ScTaFe4 (F-43m), neutral C interstitial, 24-atom cell, from the pure elements | GGA-PBEsol | defect formation enthalpy ΔH$_f$: 0.75 eV
CaV$_2$Ga$_4$ (I4/mmm, no. 139), neutral vanadium vacancy (Vac$_\text{V}$), pure-element reservoirs, 28-atom supercell | SevenNet-l3i5 (machine-learned potential) | defect formation enthalpy ΔH$_f$: 0.98 eV
Nb2Se9 (C2/c), neutral Se vacancy (site 2 of 5), 44-atom cell, Se-rich | rVV10 | defect formation enthalpy ΔH$_f$: 0.67 eV
RuPt2 (I4/mmm), neutral Ru-on-Pt antisite, 27-atom cell, Ru-rich | HSE (remark: doubtful: it includes the strain energy of another functional's geometry) | defect formation enthalpy ΔH$_f$: -0.04 eV
LaPdAuSn$_2$ (P$\bar{1}$, no. 2), neutral La vacancy (V$_\text{La}$), pure-element reservoirs, 30-atom supercell | GGA-PBEsol | defect formation enthalpy ΔH$_f$: 4.07 eV
HfZrTa2Ge2 (I4mm), neutral Zr-on-Ta antisite, 30-atom cell, from the pure elements | r²SCAN | defect formation enthalpy ΔH$_f$: 0.15 eV
Nb$_2$FeB$_2$ (P4/mbm, no. 127), neutral Fe-on-Nb antisite (Fe$_\text{Nb}$), pure-element reservoirs, 30-atom supercell | optB86b-vdW (remark: doubtful: it includes the strain energy of another functional's geometry) | defect formation enthalpy ΔH$_f$: 1.79 eV
Hf$_3$Pt$_2$PdZnIn$_2$ (Cm, no. 8), neutral Zn-on-Hf antisite (Zn$_\text{Hf}$) (13-fold site), pure-element reservoirs, 27-atom supercell | r²SCAN (remark: doubtful: a label or description may not fit the structure that was computed) | defect formation enthalpy ΔH$_f$: 1.65 eV
ordered Ba$_{0.75}$Ca$_{0.25}$ (C2/m, no. 12), neutral Ca-on-Ba antisite (Ca$_\text{Ba}$) (site 1 of 3), Ba-rich limit, 32-atom supercell | GGA-PBEsol | defect formation enthalpy ΔH$_f$: -0.12 eV
Hf2ZrRhAu2Al3 (Amm2), neutral H interstitial, 36-atom cell, from the pure elements | rev-vdW-DF2 (remark: doubtful: it includes the strain energy of another functional's geometry) | defect formation enthalpy ΔH$_f$: 0.13 eV
ordered CuGa$_{0.5}$Al$_{1.5}$ (P$\bar{4}$m2, no. 115), neutral Al vacancy (V$_\text{Al}$) (site 3 of 3), pure-element reservoirs, 48-atom supercell | GGA-PBEsol (remark: doubtful) | defect formation enthalpy ΔH$_f$: 2.09 eV
ordered In$_{0.2}$Ga$_{0.2}$Al$_{0.6}$P (Cm, no. 8), neutral H interstitial defect (H$_\text{i}$), pure-element reservoirs, 30-atom supercell | MACE-MPA-0 (machine-learned potential) | defect formation enthalpy ΔH$_f$: 1.00 eV
Mg3Y3IrCuZn (P3), neutral Ir-on-Mg antisite, 27-atom cell, from the pure elements | GGA-PBEsol | defect formation enthalpy ΔH$_f$: -0.24 eV
Ba$_2$TiNbO$_6$ (Fm$\bar{3}$m, no. 225), neutral Ti self-interstitial (Ti$_\text{i}$), pure-element reservoirs, 40-atom supercell | PET-MAD-S 1.6 (machine-learned potential) | defect formation enthalpy ΔH$_f$: 4.95 eV
Cd$_4$Hg$_2$Se$_5$Te (Cm, no. 8), neutral Se vacancy (V$_\text{Se}$) (site 3 of 5), pure-element reservoirs, 36-atom supercell | MACE-MPA-0 (machine-learned potential) | defect formation enthalpy ΔH$_f$: 1.75 eV
InAl4N5 (Imm2), neutral N vacancy (next to 2 Al and 2 In), 50-atom cell, from the pure elements | GGA-PBEsol | defect formation enthalpy ΔH$_f$: 3.12 eV